NbMoN2 in Pmm2, -3.6% biaxial strain in the (001) plane, other dimensions held by PBE -> density of states within about 0.2 eV of the Fermi energy 0.361 states/eV per atom, energy relative to the unstrained structure 80.04 meV atom⁻¹, mean biaxial stress (tension positive) -36.75 GPa
Mg6Cd2S5Se3 in P3m1, +3% biaxial strain parallel to (0001), zero out-of-plane strain by PBEsol -> calculated Eg (direct) 1.280 eV